DFT results

hydroxylated monoclinic ZrO2(-111), with 4.5 bridging OH per nm², after replacing 1.5 OH per nm² by Br, reaction OH(surface) + HBr(g) → Br(surface) + H2O(g), 1.33 nm² cell
functional: r²SCAN+rVV10
remark: not checked against measurements
mean differential reaction energy over the range from zero to this coverage: -0.72 eV
avg. reaction energy, initial coverage 0.8 nm⁻², final coverage as stated: -0.70 eV

initially bare Si0.5Ge0.5(100), with buckled dimers (p(2×2)), after adsorbing 13.1 Br per nm², reaction 1/2 Br2(g) → Br(surface), cell area 1.23 nm²
functional: RPBE//r²SCAN+rVV10
remark: r2SCAN+rVV10 missed its lab check on metals; a rebuilt layer, which a real surface needn't reach; one random arrangement of the alloy
mean differential reaction energy over the range from zero to this coverage: -1.12 eV
avg. reaction energy, initial coverage 9.8 nm⁻², final coverage as stated: -0.90 eV

hydroxylated wurtzite ZnO(0001) with 5.6 bridging OH per nm², after replacing 3.7 OH per nm² by Cl, reaction OH(surface) + HCl(g) → Cl(surface) + H2O(g), cell area 1.08 nm²
functional: rev-vdW-DF2//r²SCAN+rVV10
remark: not checked against measurements; the polar slab has an unscreened field
mean differential reaction energy over the range from zero to this coverage: -1.01 eV
avg. reaction energy, initial coverage 1.9 nm⁻², final coverage as stated: -0.93 eV

(2×1) Si(100) with Cl on every dimer atom, one each, after 0.8 nm⁻² of the Cl is displaced by F, reaction Cl(surface) + 1/2 F2(g) → F(surface) + 1/2 Cl2(g), cell area 1.18 nm²
functional: RPBE//r²SCAN+rVV10
remark: r2SCAN+rVV10 missed its lab check on metals
mean differential reaction energy over the range from zero to this coverage: -2.07 eV